formula & symmetry & case & method & remark & result \\
\hline
gaseous WOBrF3 & - & - & ωB97X-D3(BJ) & - & dipole moment 0.73 D \\
Si$_{2}$Cl$_{6}$ adsorbed on the Si-terminated CoSi$_{2}$(111) surface pre-covered by 5.4 Co nm⁻² & - & slab area 1.12 × 10⁻¹⁴ cm² per cell & RPBE//rev-vdW-DF2 & the same calculation in rev-vdW-DF2 missed its lab check on clean surfaces & surface binding energy of the adsorbate, E$_{b}$ (negative if bound) 0.33 eV \\
bond cleavage in CH$_{3}$CH$_{2}$I* to yield CH$_{3}$CHI* and H* on Mo(110) with an acetylacetonate adlayer of 2.3 ligands nm⁻² & - & 1.75 nm² cell, acac: acetylacetonate & RPBE//rev-vdW-DF2 & not checked against measurements; an adsorbed state may be short-lived; the layer has a lower arrangement that the search missed & ΔE$_{r}$ (each adsorbed species calculated separately) 0.64 eV \\
W–O bond cleavage in WO$_{2}$(OH)-OWO$_{2}$OH (a cluster model of WO$_{3}$) by H$_{2}$PO$_{4}$⁻ in aqueous solution & - & 1 M etchant, 3 more waters treated explicitly, bond from the metal to the incoming group forms first & ωB97M-V/SMD//B3LYP-D4 & this method missed its lab check; includes the metal's uptake of water; the metal may hold too few waters; forms with a further bridge, which can be much lower, were left out & electronic energy of the post-reaction complex with respect to the separated reactants -129.3 kJ mol⁻¹ \\
InGaZnO$_{4}$ quenched into the amorphous state at 3 K ps⁻¹ & - & Ga atom (bonded to 4 O; 2.70 Å from the defect) at an O vacancy (charge +2; the missing O was bonded to 2 In and 2 Zn; nearest metals Zn at 2.1 Å, In at 2.2 Å, In at 2.3 Å, Zn at 2.5 Å and Ga at 2.7 Å) & HSE06 on r2SCAN geometries & such values missed their lab check; a learned potential made the glass; includes a lasting rearrangement of the glass & gallium-71 quadrupolar coupling C_Q 15.1 MHz \\
O-vacancy defect near the HfO$_{2}$(100) (orthorhombic)/Al$_{2}$O$_{3}$ (amorphous) interface & - & 4.2 Å from interface 1 in a-Al$_{2}$O$_{3}$, coordinated by 3 Al & r2SCAN & one site in one model; shallow levels aren't counted; a lower structure may be missing & favored charge state at E$_{F}$ = E$_{V}$ of orthorhombic HfO$_{2}$ 2 e; equilibrium defect charge state for E$_{F}$ at the orthorhombic HfO$_{2}$ CBM 0.00 e \\
rutile O$_{2}$Sn & P4$_{2}$/mnm & N–N defect pair (N$_{O}$–N$_{O}$), charge 0, spin 1, about C2h symmetry, nucleus: Sn with 5 O at 2.04 to 2.08 Å and 1 N at 2.11 Å, 2.11 Å from the atom with the most spin, mean of 4 alike & HSE06 & the isotropic part lacks core polarization & smallest-magnitude principal value of the ¹¹⁹Sn hyperfine tensor 171 MHz; intermediate-magnitude principal value of the ¹¹⁹Sn hyperfine tensor 171 MHz; largest-magnitude principal value of the ¹¹⁹Sn hyperfine tensor 186 MHz \\
AlNTi$_{2}$ & P6$_{3}$/mmc & vacancy-mediated Sc diffusion, substituting for Al, as a complex with a vacant Al site & RPBE on r2SCAN geometries & not checked against measurements; an upper bound; activation energies built on it missed their lab check & migration energy in the (001) plane 0.73 eV; maximum saddle-point energy of the dopant-moving jumps, with the lowest dopant–vacancy pair as zero 0.40 eV \\
Si0.5Ge0.5(100)-(2×1), with one H on each dimer atom, then modified (added O: 3.3 per nm²) & - & recoil ejection of SiH from the surface, kick along the outward normal to the group SiH as a whole, which has 1 Si-Ge and 2 Si-O bonds to the surface and whose Si lies 1.36 Å below the highest atom, 1.22 nm² cell at 0 K, one trajectory after a recoil of 15.58 eV & r2SCAN molecular dynamics & - & height gain of the SiH after 5.35 fs 0.53 Å; height gain of the SiH after 11.46 fs 1.06 Å; height gain of the SiH after 17.97 fs 1.53 Å; height gain of the SiH after 26.84 fs 2.04 Å; height gain of the SiH after 37.93 fs 2.56 Å; height gain of the SiH after 49.78 fs 3.01 Å \\
α-cristobalite SiO$_{2}$(101) surface with 4.9 single silanol groups per nm² & - & loss peak (mostly the symmetric C-H stretch of CH3 bonded to Si) in the infrared difference spectrum (after less before, reacting groups only, field normal to the surface, 20 cm-1 line width) of the step O-SiMe3* + AlMe3 → O-AlMe2* + SiMe4 (earlier: SiMe3(NMe2) binds at O-H and loses NMe2 as HNMe2), computational cell 1.6 nm² in area & r2SCAN+rVV10 & not checked against measurements; the product may have lower forms & loss of infrared intensity per cell, expressed as that of a single line of equal height 2.1 km/mol \\
single aluminum adatom at an A-type step, with its square microfacet, on Os(0001) & - & - & transition-state theory on PBEsol with r2SCAN+rVV10's prefactor & the same calculation in r2SCAN+rVV10 missed its lab check on barriers & ledge-diffusion hop rate per path along the step bottom at 25 °C 0.14 s⁻¹; ledge-diffusion hop rate per path along the step bottom at 100 °C 78 s⁻¹; ledge-diffusion hop rate per path along the step bottom at 250 °C 110000 s⁻¹; ledge-diffusion hop rate per path along the step bottom at 400 °C 6e+06 s⁻¹ \\
wurtzite GaN & P6$_{3}$mc & S–Sn defect pair (S$_{N}$–Sn$_{Ga}$), N↑ − N↓ equivalent to 0 μB at q = +2 and 1 μB at q = +1, higher-lying local minimum at q = +2 & HISS & the pair isn't bound at some charges; from an extrapolated curve; such barriers missed their lab check, and real ones can be far lower & classical electron trapping barrier from configuration-coordinate potential energy curves, defect charge +2 before capture 0.05 eV; Marcus-theory energy barrier to electron capture, initial charge +2 0.05 eV; ΔE$_{b}$ for h⁺ capture (Marcus), initial charge state +1 1.58 eV \\
Si dangling bond (backed by two Si and one O) with added F near the interface of Al-doped HfO2/SiO2 on Si(001) & - & depth 0.6 Å in the Si, upper (001) face against SiO$_{2}$, interface 1 & HISS & one site in one model; the site was built around H, so may be tight; a lower structure may be missing; not checked against measurements & passivation energy relative to F$_{2}$ molecules (negative if exothermic) with the Fermi level at Si midgap -5.63 eV; energy of the passivation reaction consuming HF and liberating 1/2 H$_{2}$, for a Fermi level in the middle of the Si gap (negative values exothermic) -2.59 eV \\
amorphous In-Ga mixed oxide with a molar In-to-Ga ratio of 1:2 & - & O atom (neighbours Ga at 1.82 Å (which has 4 O), In at 2.17 Å (5 O), Ga at 2.17 Å (5 O), In at 2.29 Å (6 O)), defect-free, melt-quenched sample 6, broadened by 1 eV, energy scale aligned to the experimental peak of ZnO & r2SCAN with a full core hole & such values missed their lab check; a learned potential made the glass & oxygen K-edge photoabsorption onset (defined by σ reaching 0.25 Mb) 532.17 eV; O K-edge XAS centroid (528–548 eV) 538.56 eV; energy position of peak 1 of 2 in the O K-edge X-ray absorption near-edge structure 534.0 eV; energy of the 2nd of 2 peaks in the O K-edge XANES 538.0 eV \\
beta-Ga$_{2}$O$_{3}$ & C2/m & Fe–Ge defect pair (Fe$_{Ga}$–Ge$_{Ga}$), charge 0, spin 2, on the Ga site with 4 O at a mean 1.84 Å and the Ga site with 6 O at a mean 2.00 Å, about C1 symmetry, nucleus: O with 3 Ga at 1.85 to 2.06 Å and 1 Fe at 2.09 Å, 2.09 Å from the atom with the most spin, mean of 2 alike & r2SCAN on HSE06 geometries & in a test radical the isotropic part was over 25% off the all-electron value & isotropic part of the ¹⁷O hyperfine tensor -10.7 MHz; anisotropic ¹⁷O hyperfine coupling constant b (A∥ = a + 2b) -2.01 MHz \\
pristine Ni(111) & - & ordered monolayer of the phosphonic acid C11H25O4P (R-PO(OH)2 → RPO3H* + ½ H2, R = 11-hydroxyundecyl), 3.85 molecules per square nanometre, with 1 in the computational cell & BEEF-vdW on rev-vdW-DF2 geometries & not checked against measurements; uncertain by about 0.2 μB & change in spin moment of the ferromagnetic slab upon adsorption 0.2 μB per molecule \\
diamond-cubic Ge & - & Si–Li defect pair (Si$_{Ge}$–Li$_{i}$), at the measured lattice, charge +1, C2v symmetry, local vibrational mode: the 2nd highest of 6 & r2SCAN & - & ω$_{harm}$ 387 cm⁻¹; harmonic vibrational frequency (64-site supercell, single k-point) 398 cm⁻¹; harmonic wavenumber for ²⁸Si → ³⁰Si isotopic substitution at the Si atom of the defect 375 cm⁻¹ \\
amorphous In-Zn mixed oxide with a molar In-to-Zn ratio of 1:1 & - & O atom (neighbours Zn at 1.98 Å (which has 4 O), In at 2.15 Å (5 O), In at 2.16 Å (5 O), Zn at 2.20 Å (5 O)), defect-free, melt-quenched sample 6, broadened by 1 eV, energy scale aligned to the experimental peak of ZnO & LAK with a full core hole on r2SCAN geometries & not checked against measurements; a learned potential made the glass & O K-edge XAS peak cross-section (1st of 2 peaks) 0.67 Mb; X-ray absorption cross-section σ at the 2nd of 2 O K-edge peaks 0.99 Mb \\
the reaction WO2Cl2(g) + 10 SiH3Cl(g) → WSi2(s) + 6 SiCl2(g) + 2 SiO(g) + 15 H2(g) & - & - & CCSD(T) with measured sublimation enthalpies and rev-vdW-DF2's formation energy of the solid & - & enthalpy change of the reaction at 298 K 8.75 eV \\
MoP & P$\bar{6}$m2 & W solute, Δμ$_{i}$ ≤ 0 and vacancy E$_{f}$ ≥ 0 as the only bounds on the rich limits, no limits from other compounds & r2SCAN & this method missed its lab check; this route is in doubt & Mo-rich equilibrium activation enthalpy of diffusion via V_Mo, with its most stable site as the zero of energy 6.62 eV; P-rich equilibrium activation enthalpy of diffusion via V_Mo, with its most stable site as the zero of energy 5.21 eV \\
vapor-phase SiHCl insertion into a bond of WF$_{6}$ producing W(SiHClF)F$_{5}$ & - & - & ωB97M-V//ωB97X-D3(BJ) & this method missed its lab check on activation energies & ΔH‡(298 K) relative to separated reactants on the singlet surface 26.8 kJ mol⁻¹ \\
Ge(001)-2x1:H & - & reaction BCl3(g) + H* → BCl2* + HCl(g) (exchange with a surface group; the two bonds swap partners) at a surface Sn atom next to Ge, slab model with a 2.56 nm² lateral cell & r2SCAN+rVV10 & not checked against measurements & activation barrier relative to the adsorbed state 1.44 eV; ΔE‡ measured from the infinitely separated reactants 1.03 eV; reverse barrier from the adsorbed products 0.66 eV; effective energy barrier including the desorption step (largest climb from any state to any later state) 1.44 eV \\
amorphous In-Zn oxide (In:Zn = 1:2) & - & O atom (of a hydroxyl; neighbours Zn at 2.07 Å (which has 4 O), Zn at 2.09 Å (4 O), Zn at 2.20 Å (4 O); H at 0.976 Å; 0.98 Å from the defect) at interstitial H (charge -1; as a hydroxyl; nearest metals Zn at 2.5 Å, Zn at 2.6 Å, Zn at 2.6 Å, In at 2.7 Å and In at 2.7 Å) & r2SCAN & not checked against measurements; a learned potential made the glass; it may ionize in a larger cell; metals trap two of the electrons, and in HSE06 such forms are almost never as stable as charge +1; includes a lasting rearrangement of the glass; without the cell's charged background, about 0.2 eV higher per unit of positive charge; with the core hole its sign may differ & ΔE$_{B}$(O 1s, initial state) with respect to the pristine-film O average 0.87 eV; initial-state O 1s core-level binding energy shift relative to the same atom in the defect-free structure 1.13 eV \\
extra Co atom in ordinary-density amorphous SiO$_{2}$ built by bond switching & - & charge +3, Fermi level at the gap centre, ⟨lowest-energy site⟩ averaged over the simulation cells & r2SCAN & not checked against measurements; the glass is a bond-switching model; charge or spin leaves the guest in some cells & solution energy with bulk cobalt as the reference state 8.59 eV; solution energy relative to a free Co atom 3.96 eV \\
aluminum and hydrogen co-doped monoclinic ZrO$_{2}$ (P21/c) with cation-site and anion-site dopant fractions of 3.12% and 1.56% respectively & - & fully relaxed Zr$_{31}$AlO$_{63}$H supercell, one special quasi-random structure & HSE06 & not checked against measurements & calculated energy gap (counting any defect levels) 5.18 eV \\
reaction Ru(C6H6)(tmm)* + O* → Ru(CH2C(CH)CH2)(C6H6)* + OH* on Ru(0001) precovered with 10.1 O per nm² & - & 1.59 nm² cell, tmm: trimethylenemethane & r2SCAN+rVV10//rev-vdW-DF2 & the same calculation in rev-vdW-DF2 missed its lab check on clean surfaces' barriers & energy barrier measured from the isolated adsorbed reactants 1.08 eV \\
amorphous In-Ga mixed oxide with a molar In-to-Ga ratio of 2:1 & - & O atom (bonded to 3 In and 1 Ga; 3.58 Å from the defect) at interstitial H (charge +1; as a hydroxyl; nearest metals Ga at 2.2 Å, Ga at 2.5 Å, In at 2.7 Å, In at 2.8 Å and Ga at 2.8 Å) & HSE06 on r2SCAN geometries & such values missed their lab check; a learned potential made the glass & ¹⁷O quadrupole coupling C_Q (eQV_zz/h) -3.76 MHz \\
extra F atom at the dangling bond of a C atom bound to three Si atoms in the vicinity of the Al$_{2}$O$_{3}$/4H-SiC(0001) interface & - & depth 1.0 Å in the 4H-SiC, Al$_{2}$O$_{3}$ on C-face (000$\bar{1}$), interface 2 & r2SCAN & one site in one model; a metastable level in HSE06; a lower structure may be missing; the passivant doesn't stay bonded at the defect; the defect moves or rebonds away from this site; involves a charge that breaks a bond of the interface's own; the carrier is trapped on other atoms nearby; its depth differs with its charge; the same calculation in HSE06 missed its lab check & position of the -1/-2 charge transition level relative to the valence-band maximum of 4H-SiC 0.64 eV \\
diamond cubic Si & Fd-3m & N on Si's site next to S on Si's site, charge 0, spin 1/2, about C3v symmetry, nucleus: N with 3 Si at 1.83 Å, part of the defect, 4.48 Å from the atom with the most spin & r2SCAN on HSE06 geometries & the cell is far too small for this state; sensitive to the k-mesh & C$_{Q}$(¹⁴N) -3.32 MHz; Voronoi atomic spin population ρ 0.016 electrons \\
bare RuAl(110) & - & ordered monolayer of the thiol C11H25NS (R-SH → RS* + ½ H2, R = 11-aminoundecyl), 3.19 molecules per nm², 2 per cell & rev-vdW-DF2 & this kind of calculation missed its lab check; r2SCAN+rVV10's magnetism here may be an artefact; such tilts were far too large & average tail tilt angle from the surface normal 56.5 ° \\
amorphous In-Ga-Zn oxide (In:Ga:Zn = 2:3:1) & - & O atom (bonded to 2 Ga and 1 Zn; to 3 Ga without the defect; 2.80 Å from the defect) at an O vacancy (charge 0; the missing O was bonded to 1 In, 1 Ga and 1 Zn; nearest metals In at 1.8 Å, Ga at 2.0 Å, Zn at 2.2 Å, In at 3.3 Å and In at 3.5 Å) & HSE06 on r2SCAN geometries & such values missed their lab check; a learned potential made the glass; includes a lasting rearrangement of the glass & ¹⁷O quadrupole coupling C_Q (eQV_zz/h) 6.73 MHz \\
first transition state in the aqueous cleavage of the Ta-N bond of TaO(OH)2-NHTaO(OH)2 (a cluster model of the oxidised surface of a nitride of Ta) by H2O2 (keeping its O-O bond) & - & 3 further explicit waters, etchant at 1 mol/L, a path on which the metal first binds the new group; at this point: Ta-O forms & B3LYP-D4/C-PCM & - & magnitude of the imaginary frequency ν‡ 89 cm⁻¹ \\